Calculated properties

r2SCAN+rVV10 with HSE06 band edges gives a benitoite-type BaTiSi₃O₉ (0001)/GaSe (0001) [P6₃/mmc] junction a band offset VBM(BaTiSi₃O₉) − VBM(GaSe) of -2.54 eV and a band offset CBM(BaTiSi₃O₉) − CBM(GaSe) of 0.738 eV.
r2SCAN+rVV10 gives a ScOBr/CdI₂ heterobilayer a binding energy Eb of 8.85 meV/Å^2, a d_int of 3.67 angstrom and a potential step due to the interface dipole of -0.00273 eV.
HSE06 + spin-orbit coupling predicts that a Cd₀.₂₅Mg₀.₇₅Se₀.₆₈₇₅Te₀.₃₁₂₅/Hg₀.₂₅Mg₀.₇₅Se heterostructure, strained to Hg₀.₂₅Mg₀.₇₅Se (001) has a band offset CBM(Hg₀.₂₅Mg₀.₇₅Se) − CBM(Cd₀.₂₅Mg₀.₇₅Se₀.₆₈₇₅Te₀.₃₁₂₅) of -0.554 eV, a band offset VBM(Cd₀.₂₅Mg₀.₇₅Se₀.₆₈₇₅Te₀.₃₁₂₅) − VBM(Hg₀.₂₅Mg₀.₇₅Se) of 0.456 eV, a calculated Eg(Cd₀.₂₅Mg₀.₇₅Se₀.₆₈₇₅Te₀.₃₁₂₅) of 2.21 eV and a calculated Eg(Hg₀.₂₅Mg₀.₇₅Se) of 2.11 eV.
r2SCAN+rVV10 predicts that a film of WC-type MoP (101̄0) on cubic Ag₂O (110) has a shortest nearest-neighbour distance across the interface of 1.56 angstrom and an interface dipole potential step ΔV of 0.641 eV.
r2SCAN+rVV10 with HSE06 band edges gives C2/m CuAl(11-2) on R-3m RbLaS2(10-14) (remark: this method failed a lab check: a barrier's change between two metals on one substrate) an n-type barrier height of 0.877 eV and a p-type barrier height of 2.55 eV.
r2SCAN+rVV10 with HSE06 band edges predicts that a spinel MgSc₂S₄ (100)/cubic SrTiO₃ (100) junction has a band offset VBM(MgSc₂S₄) − VBM(SrTiO₃) of 1.36 eV and a band offset CBM(MgSc₂S₄) − CBM(SrTiO₃) of 0.633 eV.
r2SCAN+rVV10 gives a film of fcc Ag (111) on tetragonal BaCu₂O₂ (100) (remark: this method failed a lab check: work of separation) a work per unit area to separate the interface into two free surfaces of 1.05 J/m².
DFT (r2SCAN) gives AlTa on amorphous HfO2 (remark: a learned potential made the glass; this method failed a lab check: effective work function on HfO₂) an EWF of 3.54 eV.
r2SCAN+rVV10 with HSE06 band edges predicts that P63mc ZnO(10-10) on R-3m AgScO2(11-20), fit 3 has a band offset VBM(ZnO) − VBM(AgScO₂) of -0.265 eV and a band offset CBM(ZnO) − CBM(AgScO₂) of -1.27 eV.
r2SCAN+rVV10 with HSE06 band edges predicts that hexagonal NdGa₂ (101̄2)/rock-salt LiF (100) (remark: this method failed a lab check: a barrier's change between two metals on one substrate; 4f levels left out) has an n-type barrier height of 4.45 eV and a p-type barrier height of 7.40 eV.
r2SCAN+rVV10 gives the interface between Sn (100) and LaInO₃ (100) (remark: this method failed a lab check: a work of adhesion's change between two substrates) a reversible work per unit area to separate the interface into two free surfaces of 1.00 J/m², a metal–substrate work of adhesion Wa (not exceeding 2σ_metal) of 1.00 J/m² and an equilibrium wetting angle θeq of 46.7 degrees.
r2SCAN+rVV10 gives P63/mcm Ti5Si3(0001) on P41212 TeO2(110) a shortest nearest-neighbour distance across the interface of 1.74 angstrom and an interface dipole potential step ΔV of -0.649 eV.
r2SCAN+rVV10 predicts that a film of fcc Rh (111) on tetragonal HfO₂ (101) has a shortest nearest-neighbour distance across the interface of 2.07 angstrom and an interface dipole potential step ΔV of 0.210 eV.
r2SCAN+rVV10 predicts that a film of bcc W (110) on rhombohedral B₆P (011̄2) has a shortest nearest-neighbour distance across the interface of 2.17 angstrom and an interface dipole potential step ΔV of 0.434 eV.
r2SCAN+rVV10 gives Fm-3m Ag(111) on F-43m InAs(111)A (remark: this method failed a lab check: work of separation) a work per unit area to separate the interface into two free surfaces of 1.05 J/m².
r2SCAN+rVV10 predicts that the interface between Ir (111) and BaO (001) has a metal–substrate distance of 2.32 angstrom.
r2SCAN+rVV10 gives Sc₄GaTe₃ (space group Pm3̄m) an E_form of -1.11 eV/atom.
r2SCAN+rVV10 with HSE06 band edges predicts that a tetragonal HgCdTe₂ (001) [zincblende (100)]/tetragonal Ba₂ZnN₂ (001) junction has a band offset VBM(HgCdTe₂) − VBM(Ba₂ZnN₂) of -1.10 eV and a band offset CBM(HgCdTe₂) − CBM(Ba₂ZnN₂) of -1.85 eV.
r2SCAN+rVV10 predicts that a film of perovskite LaLuO₃ (100) on cuprite Cu₂O (110), lattice match 2 has a work per unit area to separate the interface into two free surfaces of 1.58 J/m², a shortest nearest-neighbour distance across the interface of 1.79 angstrom and an interface dipole potential step ΔV of -0.956 eV.
hybrid DFT (HSE06) gives palmierite-type Ba₃Nb₂O₈ a calculated band gap Eg of 6.14 eV.
r2SCAN+rVV10 with HSE06 band edges gives Fm-3m PbS(111) on Pnnm FeP2(010) a band offset VBM(PbS) − VBM(FeP₂) of 1.26 eV and a band offset CBM(PbS) − CBM(FeP₂) of 0.0844 eV.
r2SCAN+rVV10 with HSE06 band edges predicts that a monoclinic MgWO₄ (010)/cubic BAs (110) junction has a band offset VBM(MgWO₄) − VBM(BAs) of -3.70 eV and a band offset CBM(MgWO₄) − CBM(BAs) of -0.644 eV.
r2SCAN+rVV10 with HSE06 band edges gives a PtSTe/HfSSe heterobilayer (remark: this method failed a lab check: barrier for holes) a band offset VBM(HfSSe) − VBM(PtSTe) of -1.09 eV.
r2SCAN+rVV10 with HSE06 band edges predicts that a cubic InSb (110)/cubic CdTe (110) junction has a band offset VBM(InSb) − VBM(CdTe) of 0.735 eV and a band offset CBM(InSb) − CBM(CdTe) of -0.467 eV. Experimentally, the interface of InSb with CdTe has a valence band offset of 0.87 eV (InSb's edge is the higher).